DFT results

Task: estimate the HSE06 on r²SCAN geometries result for an O atom (bonded to 2 In and 1 Ga; 2.59 Å from the defect) at an O vacancy holding one H (charge -1; as H on metal; the missing O was bonded to 1 In and 2 Ga; nearest metals In at 1.7 Å, Ga at 1.9 Å, Ga at 2.4 Å, In at 3.2 Å and Ga at 3.4 Å) in non-crystalline In-Ga oxide of metal composition In:Ga = 2:1 (remark: such values missed their lab check; a learned potential made the glass; it may ionize in a larger cell; metals trap two of the electrons, and in HSE06 such forms are almost never as stable as charge +1).
Answer: nuclear quadrupole coupling constant C_Q of ¹⁷O 5.32 MHz